compound  symmetry  method  result
YIr<sub>2</sub>Ga<sub>5</sub>  Immm, No. 71  r2SCAN  unscreened Drude ħω_p 4.60 eV; lowest bare plasma energy over all polarisations 4.16 eV; lowest plasmon energy ħω_pl 15.14 eV; solar absorptance α<sub>s</sub> (opaque) 41 %; visible light transmittance of a 10 nm film 23 %; hyperbolic bandwidth 0.00 eV
ZnMn<sub>3</sub>O<sub>7</sub>  R-3, No. 148  r2SCAN+U+rVV10  elastic tensor component C<sub>11</sub> 343 GPa; elastic tensor component C<sub>12</sub> 90.9 GPa; elastic tensor component C<sub>13</sub> 61.3 GPa; elastic tensor component C<sub>33</sub> 118 GPa; elastic tensor component C<sub>44</sub> 15.8 GPa; elastic tensor component C<sub>14</sub> -2.3 GPa
Ba<sub>2</sub>CuZn<sub>6</sub>Al  R-3m, No. 166  r2SCAN  ε<sub>2</sub>^inter(3 eV) 11; ε<sub>2</sub>^inter(5 eV) 4.2
K2CrSnF6  C2/m  r2SCAN+SOC  MCA constant 0.44 MJ/m³; MCA energy 0.45 meV per magnetic atom
Mn<sub>2</sub>GeSe<sub>4</sub>  I-4, No. 82  r2SCAN+rVV10 shifted to the HSE06 gap  zero-frequency electronic refractive index 2.62; high-frequency relative permittivity 6.86; index of refraction n for 589 nm light 2.91; long-wavelength refractive-index anisotropy 0.035; birefringence at 589 nm 0.027; E<sub>onset</sub> (direct absorption, α = 1/μm) 2.29 eV
InHfNbO<sub>6</sub>  P-31c, No. 163  r2SCAN shifted to the HSE06 gap  E<sub>onset</sub> (direct absorption, α = 1/μm) 4.78 eV; computed onset energy in excess of the band gap E<sub>g</sub> 0.53 eV; E<sub>onset</sub> (direct absorption, α = 10/μm) 5.11 eV; direct absorption coefficient at 589 nm 0.00 per μm; ideal solar cell efficiency η (thickness L = 0.5 μm, direct absorption) 0.0 %
Ti2MnFeIr2Al2  P-4m2  r2SCAN  electron occupation of the 5d subshell per iridium atom 8.0; normalized first moment of the occupied Ir 5d projected density of states about E<sub>F</sub> -3.57 eV; electron occupation of the 3p subshell per aluminum atom 2.6; normalized first moment of the occupied Al 3p projected density of states about E<sub>F</sub> -3.71 eV
Mg2Hf3Zr2  Cmmm  r2SCAN  mean Bader atomic volume of magnesium 20.6 Å3; mean Bader atomic volume of hafnium 22.1 Å3; mean Bader atomic volume of zirconium 27.8 Å3
BaNiGe  Pnma  r2SCAN  electron occupation of the 5p subshell per barium atom 6.0; normalized first moment of the occupied Ba 5p projected density of states about E<sub>F</sub> -13.89 eV; electron occupation of the 3d subshell per nickel atom 8.9; normalized first moment of the occupied Ni 3d projected density of states about E<sub>F</sub> -1.84 eV; electron occupation of the 4s subshell per germanium atom 1.6; normalized first moment of the occupied Ge 4s projected density of states about E<sub>F</sub> -8.48 eV
La<sub>3</sub>Rh<sub>7</sub>Ge<sub>2</sub>  R-3m, No. 166  r2SCAN  electron occupation of the 5d subshell per lanthanum atom 2.1; normalized first moment of the occupied La 5d projected density of states about E<sub>F</sub> -2.54 eV; electron occupation of the 4f subshell per lanthanum atom 0.2; normalized first moment of the occupied La 4f projected density of states about E<sub>F</sub> -1.84 eV; electron occupation of the 4d subshell per rhodium atom 8.3; normalized first moment of the occupied Rh 4d projected density of states about E<sub>F</sub> -2.47 eV
Y<sub>2</sub>PdO<sub>4</sub>  Pbca, No. 61  r2SCAN  hole effective mass along [010] 1.4 m_e; a-axis hole mass m<sub>h</sub>,a 1.5 m_e
CaIrGe<sub>2</sub>Si  I4mm, No. 107  r2SCAN  ε<sub>2</sub>^inter(0.5 eV) 32; ε<sub>2</sub>^inter(0.75 eV) 44; ε<sub>2</sub>^inter(1 eV) 29; ε<sub>2</sub>^inter(1.25 eV) 37; ε<sub>2</sub>^inter(1.5 eV) 45; ε<sub>2</sub>^inter(2 eV) 16
Cs<sub>3</sub>LaNp<sub>2</sub>Te<sub>6</sub>  C2/m, No. 12  r2SCAN+rVV10  mean Bader atomic volume of cesium 40.9 Å3; mean Bader atomic volume of lanthanum 24.0 Å3; mean Bader atomic volume of neptunium 24.4 Å3; mean Bader atomic volume of tellurium 50.7 Å3
BaBe<sub>2</sub>(PO<sub>4</sub>)<sub>2</sub>  P-3m1, No. 164  r2SCAN  electron effective mass for density of states calculations 0.68 m_e; N<sub>c</sub> at 300 K 1.4e+19 per cm³; CB1–CB2 separation 1.43 eV; hole eff. mass 1.7 m_e; valence band DOS mass 3.3 m_e; effective density of states at the valence band edge at 300 K 1.5e+20 per cm³
Cu<sub>2</sub>Ti<sub>3</sub>O<sub>8</sub>  C2/m, No. 12  r2SCAN  AFM–PM transition temperature T<sub>N</sub> 19 K; magnetic transition temperature from mean-field theory (MFT) 37 K; Curie-Weiss temperature θ<sub>CW</sub> -48 K; energy width of the spin-wave spectrum 18 meV; maximum magnon propagation speed 6.0 km s⁻¹; smallest spin wave velocity 4.0 km s⁻¹
CaNiNb<sub>2</sub>N<sub>4</sub>  Cmcm, No. 63  r2SCAN  electric field gradient V<sub>zz</sub> at Ca 2.93 ×10²¹ V/m²; asymmetry parameter of the electric field gradient at Ca 0.08; Ca quadrupolar coupling constant C<sub>Q</sub> (absolute value) 2.89 MHz; highest-frequency Ca NQR line 0.619 MHz; electric field gradient V<sub>zz</sub> at Ni -2.53 ×10²¹ V/m²; asymmetry parameter of the electric field gradient at Ni 0.58